Simulation summary

## reaction 12/7 Ni2Si(s) + NiCp2(g) → 1/7 Ni31Si12(s) + 15/2 C(s) + 5/2 CH4(g)
RPBE//rev-vdW-DF2 results
remark: this method missed its lab check, putting depositions too far uphill
ZPE-uncorrected reaction energy (electronic energies only): -4.53 eV
reaction free energy ΔG(T = 200 °C, p_i = 1 bar for each gas): -5.20 eV
reaction free energy ΔG(T = 300 °C, p_i = 1 bar for each gas): -5.33 eV
reaction free energy ΔG(T = 400 °C, p_i = 1 bar for each gas): -5.45 eV

## reaction Ni(dmap)2(g) + Si2H6(g) → NiSi2(s) + CH3N(CH3)CH2C(CH3)O(g) + CH3CHCH2(g) + CH3NCH2(g) + 3 H2(g) + H2O(g), dmap: 1-dimethylamino-2-propoxide
optB88-vdW//rev-vdW-DF2 results
remark: this method missed its lab check, putting depositions too far uphill
ZPE-uncorrected reaction energy (electronic energies only): 0.39 eV
reaction free energy ΔG(T = 200 °C, p_i = 1 bar for each gas): -3.76 eV
reaction free energy ΔG(T = 300 °C, p_i = 1 bar for each gas): -4.54 eV
reaction free energy ΔG(T = 400 °C, p_i = 1 bar for each gas): -5.32 eV

## net reaction MoF₆(gas) + 6 Al(CH₃)₃(gas) → Mo(solid) + 6 Al(CH₃)₂F(gas) + 3 C₂H₆(gas)
optB88-vdW//rev-vdW-DF2 results
remark: this method missed its lab check, putting depositions too far uphill
ZPE-uncorrected reaction energy (electronic energies only): -8.93 eV
reaction free energy ΔG(T = 200 °C, p_i = 1 bar for each gas): -9.71 eV
reaction free energy ΔG(T = 300 °C, p_i = 1 bar for each gas): -9.92 eV
reaction free energy ΔG(T = 400 °C, p_i = 1 bar for each gas): -10.12 eV

## MoI₄(g) + 9 SiH₂Cl₂(g) → MoSi₂(s) + SiI₄(g) + 6 SiHCl₃(g) + 6 H₂(g)
rev-vdW-DF2 results
remark: this method missed its lab check, putting depositions too far uphill
ZPE-uncorrected reaction energy (electronic energies only): -3.73 eV
reaction free energy ΔG(T = 200 °C, p_i = 1 bar for each gas): -4.78 eV
reaction free energy ΔG(T = 300 °C, p_i = 1 bar for each gas): -4.96 eV
reaction free energy ΔG(T = 400 °C, p_i = 1 bar for each gas): -5.14 eV

## the reaction Rh(cod)Cp(g) + 1/4 CH3CH2OH(g) → Rh(s) + cod(g) + CpH(g) + 1/4 CH2CO(g), cod: 1,5-cyclooctadiene
RPBE//rev-vdW-DF2 results
remark: this method missed its lab check, putting depositions too far uphill
ZPE-uncorrected reaction energy (electronic energies only): 0.46 eV
reaction free energy ΔG(T = 200 °C, p_i = 1 bar for each gas): -0.52 eV
reaction free energy ΔG(T = 300 °C, p_i = 1 bar for each gas): -0.72 eV
reaction free energy ΔG(T = 400 °C, p_i = 1 bar for each gas): -0.90 eV

## reaction of gaseous NbBr₅ with 13/12 Si₃H₈(g) to give solid NbSi₂, 5/4 SiBr₄(g) and 13/3 H₂(g)
r2SCAN+rVV10//rev-vdW-DF2 results
remark: this method missed its lab check, putting depositions too far uphill
ZPE-uncorrected reaction energy (electronic energies only): -2.26 eV
reaction free energy ΔG(T = 200 °C, p_i = 1 bar for each gas): -3.93 eV
reaction free energy ΔG(T = 300 °C, p_i = 1 bar for each gas): -4.24 eV
reaction free energy ΔG(T = 400 °C, p_i = 1 bar for each gas): -4.55 eV

## reaction CoCp(CO)2(g) + 2 SiHCl3(g) + 1/2 H2(g) → CoSi(s) + SiCl4(g) + CpH(g) + 2 CO(g) + 2 HCl(g)
r2SCAN+rVV10//rev-vdW-DF2 results
remark: this method missed its lab check, putting depositions too far uphill
ZPE-uncorrected reaction energy (electronic energies only): 2.23 eV
reaction free energy ΔG(T = 200 °C, p_i = 1 bar for each gas): 0.57 eV
reaction free energy ΔG(T = 300 °C, p_i = 1 bar for each gas): 0.24 eV
reaction free energy ΔG(T = 400 °C, p_i = 1 bar for each gas): -0.08 eV

## the reaction 4/3 AlH3(N(CH3)3)(g) + 1/2 [RuCl4]2(g) → Ru(s) + 4/3 AlCl3(g) + 4/3 N(CH3)3(g) + 2 H2(g)
optB88-vdW//rev-vdW-DF2 results
remark: this method missed its lab check, putting depositions too far uphill
ZPE-uncorrected reaction energy (electronic energies only): -5.16 eV
reaction free energy ΔG(T = 200 °C, p_i = 1 bar for each gas): -6.97 eV
reaction free energy ΔG(T = 300 °C, p_i = 1 bar for each gas): -7.32 eV
reaction free energy ΔG(T = 400 °C, p_i = 1 bar for each gas): -7.67 eV